Simulation summary

| Crystal | Space group | Case | Theory | Result |
|---|---|---|---|---|
| Ba5 Cl2 O9 Ru2 | No. 194 | temperature: 300 K | r²SCAN | cubic anharmonic force as a percentage of the harmonic force at classical thermal displacements 17; four-phonon percentage of the total scattering rate of heat-carrying phonons 18; tunnelling contribution as a percentage of thermal conductivity 18 |
| EuCl$_2$ (europium(II) chloride) | No. 62 | temperature: 300 K | r2SCAN+rVV10 | cubic anharmonic force as a percentage of the harmonic force at classical thermal displacements 20; four-phonon percentage of the total scattering rate of heat-carrying phonons 17; tunnelling contribution as a percentage of thermal conductivity 22 |
| Ga8SbAs7 | F-43m | at 600 K | r²SCAN | cubic anharmonic force as a percentage of the harmonic force at classical thermal displacements 22; four-phonon percentage of the total scattering rate of heat-carrying phonons 17 |
| Ag1 F6 Fe1 Zn1 | No. 163 | temperature: 300 K | r2SCAN+U | cubic anharmonic force as a percentage of the harmonic force at classical thermal displacements 23; four-phonon percentage of the total scattering rate of heat-carrying phonons 17; tunnelling contribution as a percentage of thermal conductivity 24 |
| Pd3 Ti2 | No. 63 | temperature: 300 K | r²SCAN | cubic anharmonic force as a percentage of the harmonic force at classical thermal displacements 18; four-phonon percentage of the total scattering rate of heat-carrying phonons 11; tunnelling contribution as a percentage of thermal conductivity 10 |
| Ba1 S4 Y2 | No. 62 | temperature: 300 K | r2SCAN+rVV10 | cubic anharmonic force as a percentage of the harmonic force at classical thermal displacements 17; four-phonon percentage of the total scattering rate of heat-carrying phonons 4; tunnelling contribution as a percentage of thermal conductivity 6 |
| Ca2ZrSnO6 | R3 | at 600 K | r²SCAN | cubic anharmonic force as a percentage of the harmonic force at classical thermal displacements 21; four-phonon percentage of the total scattering rate of heat-carrying phonons 9; tunnelling contribution as a percentage of thermal conductivity 18 |
| YRhTeO6 | P-31c | at 300 K | r²SCAN | cubic anharmonic force as a percentage of the harmonic force at classical thermal displacements 13; four-phonon percentage of the total scattering rate of heat-carrying phonons 3; tunnelling contribution as a percentage of thermal conductivity 2 |
| Ca3 S2 Te1 | No. 164 | temperature: 300 K | r2SCAN+rVV10 | cubic anharmonic force as a percentage of the harmonic force at classical thermal displacements 18; four-phonon percentage of the total scattering rate of heat-carrying phonons 9; tunnelling contribution as a percentage of thermal conductivity 2 |
| ErFeO$_3$ orthoferrite | - | temperature: 300 K | r2SCAN+U | cubic anharmonic force as a percentage of the harmonic force at classical thermal displacements 14; four-phonon percentage of the total scattering rate of heat-carrying phonons 10; tunnelling contribution as a percentage of thermal conductivity 9 |
| Ba4TeS3 | Cmmm | at 600 K | r2SCAN+rVV10 | cubic anharmonic force as a percentage of the harmonic force at classical thermal displacements 27; four-phonon percentage of the total scattering rate of heat-carrying phonons 15; tunnelling contribution as a percentage of thermal conductivity 11 |
| Cu3TaTe2Se2 | Cmm2 | at 600 K | r2SCAN+rVV10 | cubic anharmonic force as a percentage of the harmonic force at classical thermal displacements 27; four-phonon percentage of the total scattering rate of heat-carrying phonons 13; tunnelling contribution as a percentage of thermal conductivity 4 |